Calculated properties

Crystal & Space group & Case & Method & Remark & Result \\
\hline
CdSe & R3m & neutral Cd vacancy (site 1 of 3), 42-atom cell, Cd-rich & SCAN+rVV10 & doubtful: it includes the strain energy of another functional's geometry & energy of formation 3.75 eV \\
V2Te3 & R-3 & - & PBEsol & not the ground state & enthalpy of formation -0.29 eV atom⁻¹ \\